First-principles data

We ran r2SCAN+rVV10//rev-vdW-DF2 on the reaction Ir(EtCp)(chd)* → Ir(EtCp)* + chd* on Ir(111) precovered with 7.4 O per nm² (1.61 nm² cell, chd: 1,3-cyclohexadiene) (remark: the same calculation in rev-vdW-DF2 missed its lab check on clean surfaces' barriers; the clean surface's value is doubtful; DFT didn't follow the whole path; it binds differently on the clean surface) and found that its energy of the transition state less that on the clean surface, both relative to the gas is 0.80 eV.
When Sr+Si co-substituted rocksalt AlN (cation-site fractions: 8.33% Sr, 8.33% Si) (cell and ions relaxed to zero stress, single Al40Sr4Si4N48 SQS cell) is calculated with r2SCAN+rVV10 (remark: not checked against measurements), the lattice constant a is 4.183 Å.
We ran r2SCAN+rVV10 on r2SCAN geometries on an added In atom in a-La2Si2O7 (averaged over the lowest-energy site in each cell) (remark: not checked against measurements; a learned potential made the glass) and found that its transition level above valence band (+3/+1) is 2.10 eV and its transition level above valence band (+1/0) is 3.99 eV.
We ran LAK on r2SCAN geometries on an O atom (neighbours Zn at 1.91 Å (which has 4 O), In at 2.09 Å (5 O), In at 2.10 Å (5 O); 1.72 Å from the defect) at an O vacancy (charge +2; the missing O was bonded to 3 In and 1 Zn; nearest metals Zn at 2.4 Å, In at 2.4 Å, In at 2.5 Å, In at 2.7 Å and In at 2.9 Å) in amorphous mixed oxide of indium, gallium and zinc in the atomic proportions 1:3:6 (remark: such values missed their lab check; a learned potential made the glass; includes a lasting rearrangement of the glass) and found that its quadrupole coupling C_Q of ¹⁷O is 4.65 MHz and its field-gradient asymmetry η is 0.16.
When a B-on-Ga substitution in ordered Ga0.75Al0.25P (space group P-43m, No. 215) (ordered phase of the alloy) is calculated with HSE06, the only stable charge is 0.00 e.
When a F–Hf defect pair (F_O–Hf_Al) in α-alumina (space group R-3c, No. 167) (charge -1, spin 1/2, about C1 symmetry, nucleus: Al with 5 O at 1.89 to 2.05 Å, 3.05 Å from the atom with the most spin) is calculated with HSE06 (remark: the isotropic part lacks core polarization), the principal ²⁷Al hyperfine value (smallest in size) is -94.0 MHz, the principal ²⁷Al hyperfine value (middle in size) is -97.2 MHz and the principal ²⁷Al hyperfine value (largest in size) is -104 MHz.
We ran PBEsol on a lone Au atom adsorbed on Ta(110) with both in-plane lattice constants expanded by 1.5% (remark: not checked against measurements) and found that its hopping diffusion barrier in the easiest direction is 0.418 eV.
We ran rev-vdW-DF2 on the band of the W-F stretch of F bonded to Hf and W (mixed with the Hf-F stretch of F bonded to Hf and W; skeletal bend at W bonded to five F and two O; one mode per cell) at the reacting site after the step O-H* + WF6 → O-WF5* + HF on hydroxylated m-HfO2(-111) with 2.3 terminal and 2.3 bridging OH groups per nm² (cell area 1.3 nm²) (remark: such values missed their lab check in r2SCAN+rVV10; other bonds also changed, which the equation doesn't show; the product may have lower forms) and found that its harmonic wavenumber is 385 cm-1.
We ran rev-vdW-DF2 on an ordered monolayer of the sulfonic acid C12H26O3S (R-SO3H → RSO3* + ½ H2, R = dodecyl) on pristine Ag(111) (packing density 3.97 molecules/nm², 2 per supercell) and found that its number of gauche bonds in the tails is 0 per cell, its mean number of bonds to the surface is 3 per molecule and its mean bond length from the molecule's O to the surface's Ag is 2.33 Å.
We ran DD-PBE0 on HSE06 geometries on a W–Y defect pair (W_Hf–Y_Zr) in ordered Hf0.5Zr0.5O2 (space group Pc, No. 7) (polar orthorhombic phase, Hf and Zr in alternate (001) planes, charge -1, spin 1, about C1 symmetry, nucleus: Zr with 7 O at 2.04 to 2.25 Å, 3.44 Å from the atom with the most spin) and found that its net spin on the atom (in its Voronoi cell) is 0.005 electrons.
We ran r2SCAN on a Ga atom (bonded to 5 O; 2.40 Å from the defect) at interstitial H (charge -1; as a hydroxyl; nearest metals Ga at 2.4 Å, Zn at 2.4 Å, Zn at 2.5 Å, Ga at 3.0 Å and Ga at 3.4 Å) in amorphous gallium-zinc oxide (2:1 Ga:Zn) (remark: such values missed their lab check; a learned potential made the glass; metals trap two of the electrons; includes a lasting rearrangement of the glass) and found that its quadrupole coupling C_Q of ⁷¹Ga is 31.4 MHz and its field-gradient asymmetry η is 0.52.
When an Ag-on-Au substitution in purple plague (space group Fm-3m, No. 225) is calculated with optB86b-vdW on r2SCAN geometries (remark: not checked against measurements), the solution energy (against bulk Ag and bulk Au) is 1.29 eV.
When an In–Si defect pair (In_Ga–Si_Ga) in β-gallium oxide (space group C2/m, No. 12) (defect charge +1, Ga sites with CN = 6 (host Ga–O 1.94–2.07 Å) and CN = 4 (host Ga–O 1.84–1.87 Å)) is calculated with r2SCAN (remark: such values missed their lab check), the initial-state O 1s binding-energy shift from the perfect crystal (one atom 3.2 Å from the defect's centre) is 0.23 eV, the initial-state O 1s binding-energy shift from the perfect crystal (one atom 3.3 Å from the defect's centre) is 0.29 eV and the initial-state O 1s binding-energy shift from the perfect crystal (one atom 3.7 Å from the defect's centre) is 0.18 eV.
When Si–N bond cleavage by aqueous H2PO4⁻ in the silicon nitride cluster model Si(NHSiH3)2(NH2)-NH2 (3 extra explicit H2O, [etchant] = 1 M, associative pathway) is calculated with r2SCAN-D4/SMD//B3LYP-D4 (remark: this method missed its lab check), the Gibbs energy of the third transition state relative to the separated reactants (Si-N breaks, 25 °C) is -9.7 kJ/mol and the Gibbs energy of the product complex relative to the separated reactants (25 °C) is -61.5 kJ/mol.
We ran HSE06 band edges on the r2SCAN+rVV10 line-up on a short-circuited TiN(111)/Hf0.5Zr0.5O2(001)/TiN(111) capacitor with a polar Pca2_1 film and Ti-terminated electrodes (8 cation planes thick, ordered alloy, rock-salt TiN strained to fit the film, abrupt single-domain model, polarization counted from cubic fluorite, with 1/2 O added and 1/2 H added for each outermost cation at its top interface, polarized toward the top interface) (remark: this method missed its lab check) and found that its electron barrier (interface that the polarization points away from) is 1.38 eV, its electron barrier (interface that the polarization points toward) is 1.44 eV, its hole barrier (interface that the polarization points away from) is 4.40 eV and its hole barrier (interface that the polarization points toward) is 4.35 eV.
We ran HSE06 on r2SCAN geometries on an In atom (bonded to 6 O; 3.12 Å from the defect) at interstitial H (charge -1; as H on metal; nearest metals In at 1.8 Å, In at 1.9 Å, In at 3.0 Å, In at 3.1 Å and In at 3.1 Å) in amorphous indium-gallium oxide (3:1 In:Ga) (remark: such values missed their lab check, which had only other elements; a learned potential made the glass; usually not the lowest form at this charge) and found that its quadrupole coupling C_Q of ¹¹⁵In is -176 MHz.